Computed values

## Ga3AlIr4 (space group No. 229)
PBEsol results
volume: 13.6 Å3/atom

## CoBaOSe (space group No. 63)
PBEsol results
volume: 19.8 Å3/atom